First-principles data

[GFN1-xTB (tight binding)] Sn6GeSi5 (P3m1, No. 156), -1.5% biaxial strain in the (11-20) plane: strain energy per atom = 3.894 meV atom⁻¹, half-trace of the in-plane stress tensor (compression negative) = -1.507 GPa
[r2SCAN meta-GGA] Ga4Al3P3Sb4 (R3m, No. 160), -0.8% biaxial strain in the (0001) plane: strain energy per atom = 1.510 meV atom⁻¹, half-trace of the in-plane stress tensor (compression negative) = -1.165 GPa
[HLE17] SrMn2O8 (P-3m1, No. 164): electron effective mass m* = 2.29 mₑ
[PET-OMAD-S (machine-learned potential)] AuZn2Ge (P4/mmm, No. 123) (remark: without LO-TO splitting): highest-frequency Γ mode without LO–TO splitting = 190 cm^-1